Ti6Ge5 (No. 72) | r2SCAN+rVV10 | W_adh with MgO(001) (DFT, r²SCAN+rVV10) 0.80 J/m² | wetting ratio Wad/2γ with MgO(001) (r²SCAN+rVV10) 0.21
NaInSe2(10-14) [R-3m]/Sb2Se3(101) [Pnma] interface | r2SCAN+rVV10 with HSE06 band edges | valence band discontinuity ΔEv (positive if higher in the film) 0.320 eV | conduction band discontinuity ΔEc (positive if higher in the film) 0.760 eV
KTaO3/Sr0.5Ca0.5Sn0.25Ti0.75O3 on K0.5Ag0.5TaO3(001) | a dielectric-dependent hybrid+SOC (remark: this method failed a lab check: barrier for electrons) | conduction band discontinuity ΔEc (positive if higher in the second layer) 0.198 eV
PbTiO3(100) [P4mm]/CsBr(110) [Pm-3m] interface | r2SCAN+rVV10 with HSE06 band edges | valence band discontinuity ΔEv (positive if higher in the film) 0.805 eV | conduction band discontinuity ΔEc (positive if higher in the film) -1.90 eV
IrGe(001) [Pnma]/BeSe(110) [F-43m] Schottky contact, fit 2 | r2SCAN+rVV10 with HSE06 band edges (remark: this method failed a lab check: a barrier's change between two metals on one substrate) | Schottky barrier Φn 2.01 eV | Schottky barrier Φp 1.32 eV
InAs1−xPx (x = 0.5625)/InP heterojunction on a (001) InP substrate | HSE06+SOC | conduction band discontinuity ΔEc (positive if higher in the second layer) 0.199 eV | valence band discontinuity ΔEv (positive if higher in the first layer) 0.289 eV | theoretical band gap Eg of the first layer 0.896 eV | theoretical band gap Eg of the second layer 1.38 eV
V3Hf electrode on amorphous HfO2 | DFT-r2SCAN (remark: a learned potential made the glass; this method failed a lab check: effective work function on HfO₂) | effective metal work function 3.52 eV
ZrGe(010) [Pnma]/PbSe(100) [Fm-3m] Schottky contact | r2SCAN+rVV10 with HSE06 band edges (remark: this method failed a lab check: a barrier's change between two metals on one substrate) | Schottky barrier Φp 0.871 eV